{"compound": "CdMg2ZnS3Se", "space_group": "Cm, #8", "system": "biaxial ε_∥ = +1.2%, (001) plane", "method": "PBEsol+D3(BJ)", "electron band mass [mₑ]": 0.19}
{"compound": "Sr2BiTaO6", "space_group": "Pmm2", "system": "on the lattice of Ba2BiTaO6", "method": "GGA-PBEsol", "electron band mass [mₑ]": 2.08}
{"compound": "alpha-GaPO4", "space_group": "P3121", "system": "+1.5% biaxial strain in the (0001) plane", "method": "GGA-PBEsol", "remark": "doubtful: the differences between the cells may be largely numerical noise or rounding", "electron band mass [mₑ]": 0.55}
{"compound": "NaAg3Li4S4", "space_group": "P-43m, #215", "system": "biaxial ε_∥ = +1%, (001) plane", "method": "DFT-LDA", "cell volume per atom [Å³/atom]": 17.3}